Simulation summary

CaCsP in P4/nmm was studied in DFT (PBEsol), where its C13 equals 15.69 GPa, its C33 equals 37.49 GPa, its C44 equals 7.57 GPa, its Hill-averaged Poisson ratio equals 0.276, its polycrystalline longitudinal sound velocity equals 3.484 km/s and its polycrystalline shear wave velocity equals 1.937 km/s.

HgP2 in P-3m1 was studied in DFT-LDA (remark: doubtful: it relaxed to a cell whose proportions differ from the given one's by over 8%), where its C13 equals 23.63 GPa, its C33 equals 24.10 GPa, its C44 equals 1.99 GPa and its Hill-averaged Poisson ratio equals 0.344.